DFT results

crystal & case & theory & remark & mean harmonic wavenumber weighted by IR intensity [1/cm] \\
\hline
Q³ α-cristobalite SiO$_2$(101) surface (4.9 SiOH nm⁻²) & band of the antisymmetric C-H stretch of CH3 bonded to Si (6 modes per cell) at the reacting site before the step O-SiMe3* + SiCl4 → O-SiCl3* + SiMe3Cl (earlier: SiMe3(NMe2) binds at O-H and loses NMe2 as HNMe2), 1.6 nm² per periodic cell & HSE06-D3(BJ) & such values missed their lab check in r2SCAN+rVV10 & 3123 \\